orthorhombic CSi₉ [No. 44] by PET-OMAD-S (machine-learned potential) -> bulk modulus 99 GPa
orthorhombic GeO₂SnSr₆ [No. 44] by MACE-MPA-0 (machine-learned potential) (remark: without LO-TO splitting) -> highest zone-center phonon frequency 295 cm-1